First-principles data

With r2SCAN+rVV10, we obtain for a substrate-free Hf0.5Zr0.5O2 film 6 cation layers thick, cut parallel to the (110) plane of the tetragonal P42/nmc crystal (indexed with a = 3.6 Å, b = 3.6 Å, c = 5.2 Å, alternating Hf/Zr layers, coverage of 1 H2O per 26 Å² surface cell on each side) (remark: not checked against measurements; it may have no barrier to the lower form; sensitive to the arrangement of H; only metastable; the k-mesh can miss a band edge) a mean electron affinity χ of the two faces, referenced to the bulk conduction band minimum of 2.38 eV.
Calculations on a free-standing (110) film of 8 cation layers cut from polar orthorhombic (Pca21) ZrO2 (polar axis c, with 1 × (O replaced by 2 Cl) on each face per 37 Å² cell) with one-shot HSE06 on r2SCAN+rVV10 orbitals and geometries (remark: not checked against measurements; the k-mesh can miss a band edge) yield a mean electron affinity χ of the two faces, referenced to the bulk conduction band minimum of 3.92 eV.
Calculations on a substrate-free HfO2 film with a thickness of 6 cation layers, cut parallel to the (001) plane of the polar Pca21 crystal (polar axis [001], adsorbed species: NH2⁻ (positive face) and H⁺ (negative face), 1 each per 26 Å²) with r2SCAN+rVV10 (remark: not checked against measurements; sensitive to the arrangement of H; the k-mesh can miss a band edge) yield an E_ea relative to the bulk conduction-band edge (positively polarised face) of 0.57 eV and an EA (bulk band edge, negative polar face) of 1.86 eV.